{"compound": "amorphous-phase InGaZnO4", "system": "Zn atom (bonded to 5 O; 3.75 Å from the defect) at interstitial H (charge -1; as a hydroxyl; nearest metals Zn at 2.3 Å, Zn at 2.5 Å, Ga at 2.6 Å, Zn at 2.6 Å and Ga at 2.7 Å)", "method": "r2SCAN meta-GGA", "remark": "not checked against measurements; a learned potential made the glass; metals trap two of the electrons, and in HSE06 such forms are almost never as stable as charge +1; without the cell's charged background, about 0.2 eV higher per unit of positive charge; with the core hole its sign may differ", "ΔEB(Zn 1s, initial state) with respect to the pristine-film Zn average [eV]": -0.31, "initial-state ΔBE(Zn 1s) vs. the same atom without the defect [eV]": -0.17}